Crystal, Case, Functional, Remark, Result
isolated Cu adatom on Hf(0001) at an A step (square microfacet), -, transition-state theory on RPBE with PBEsol's prefactor, the same calculation in r2SCAN+rVV10 missed its lab check on barriers; the slab's magnetism may be an artefact, rate constant k(25 °C) per path for descent of the step by hopping 660 s⁻¹; rate constant k(100 °C) per path for descent of the step by hopping 54000 s⁻¹; rate constant k(250 °C) per path for descent of the step by hopping 8.4e+06 s⁻¹; rate constant k(400 °C) per path for descent of the step by hopping 1.4e+08 s⁻¹
a free-standing (100) film of 6 cation layers cut from polar orthorhombic (Pca21) ZrO2, "polar axis c, 1×2 cell, bare, doped with 2 In for Zr and 1 O vacancy per 51 Å² cell, dopants in the second cation layer", r2SCAN+rVV10, this method missed its lab check; the doped film is only metastable with the dopants in the middle; includes a rearrangement of a face with the dopants in the middle, "E_seg of In from mid-film, negative = favorable -0.147 eV per In"
"AlN in the flat-layer P6_3/mmc-type hexagonal structure (planarity imposed), with Li on 8.33% and Si on 16.7% of cation sites", "stress-free, Al36Si8Li4N48 SQS supercell, one configuration", r2SCAN+rVV10, not checked against measurements, a lattice parameter 3.275 angstrom; lattice constant c 4.088 angstrom
Cr at the coincidence interface of Ru(0001) with O-terminated α-quartz SiO2(0001), "one solute atom per 0.82 nm², matched at 13:4 surface cells, rotated by 13.9°, SiO2 strained by -0.9% and -0.9%", RPBE, "the same calculation in r2SCAN missed its lab check; an idealized interface, with no sites tried inside the SiO2; the fracture surfaces are metastable; the bare oxygen-rich face may have a lower form", "Rice-Wang change in work of separation per solute atom, solute on the Ru fracture surface (negative if embrittling) 0.68 eV"